We ran HSE06+BSE on Sc₂S₂Se [R3̄m] and found that its exciton binding energy (lowest direct state) is 0.315 eV, its lowest bright exciton energy is 2.823 eV and its n_BSE(589 nm) is 3.156.

When CsHBr₂ [I4/mcm] is calculated with HSE06+BSE, the exciton binding energy (lowest direct state) is 0.842 eV and the n_BSE(589 nm) is 1.853.

We ran G0W0+BSE on C₂INO [P1̄] and found that its exciton binding energy (lowest direct state) is 1.888 eV, its lowest bright exciton energy is 3.618 eV and its n_BSE(589 nm) is 1.801.

We ran HSE06+BSE on Kr [P6₃/mmc] and found that its exciton binding energy (lowest direct state) is 2.009 eV, its lowest bright exciton energy is 6.639 eV and its n_BSE(589 nm) is 1.452. Experiment gives Kr (solid, Fm-3m) an exciton binding energy of 1.53 eV (depends on the exciton model applied) and a refractive index of 1.346 (at 546.1 nm, solid at the triple point).

We ran HSE06+BSE on SrP₂PtO₆ [R3̄m] and found that its exciton binding energy (lowest direct state) is 0.898 eV and its lowest bright exciton energy is 1.954 eV.

We ran HSE06+BSE on C₂H₆Cl₂SSe [P2₁] and found that its exciton binding energy (lowest direct state) is 1.894 eV and its lowest bright exciton energy is 3.185 eV.

We ran G0W0+BSE on WSrO₄ [I4₁/amd] (lattice parameters set to BaWO₄ values) and found that its exciton binding energy (lowest direct state) is 2.395 eV, its lowest bright exciton energy is 5.046 eV and its n_BSE(589 nm) is 1.732. In experiments on unstrained WSrO4 (I41/a), the refractive index is 1.8618 (at 589 nm, in the basal plane).

We ran HSE06+BSE on CO₂ [P4₂/mnm] (at 8 GPa) and found that its exciton binding energy (lowest direct state) is 4.003 eV, its spectral reflectance at 589 nm is 5.864 % and its index of refraction n for 589 nm light is 1.639. In experiments on CO2 (solid, Pa-3) at ambient pressure, the refractive index is 1.41 (at 589 nm).

We ran HSE06+BSE on SO₃ [P2₁/c] and found that its exciton binding energy (lowest direct state) is 2.233 eV, its lowest bright exciton energy is 5.808 eV, its strong-absorption onset (α = 10 μm⁻¹) is 5.663 eV, its spectral reflectance at 589 nm is 6.724 % and its index of refraction n for 589 nm light is 1.700.

When ZnN₄H₈Cl₂ [C2/m] is calculated with HSE06+BSE, the exciton binding energy (lowest direct state) is 0.912 eV, the lowest bright exciton energy is 5.792 eV, the strong-absorption onset (α = 10 μm⁻¹) is 5.674 eV, the spectral reflectance at 589 nm is 8.367 % and the index of refraction n for 589 nm light is 1.814.

We ran G0W0+BSE on C₄H₁₂I₄N₂ [P1̄] and found that its exciton binding energy (lowest direct state) is 1.388 eV and its lowest bright exciton energy is 3.372 eV.

We ran HSE06+BSE on AgC₄N₃ [Ima2] (at 6 GPa) and found that its exciton binding energy (lowest direct state) is 1.053 eV, its lowest bright exciton energy is 3.641 eV and its n_BSE(589 nm) is 2.228.